Computed values

compound, case, theory, remark, segregation energy relative to a substitutional site in bulk Mo (negative = favorable segregation) [eV]
Mn solute atom at the Σ9 (114) symmetric tilt grain boundary about the [1-10] axis in body-centred cubic Mo, "solute replacing Mo at 1.5 Å from the GB plane, coverage of 1 atom per 0.84 nm²", r²SCAN, this method missed its lab check, -0.14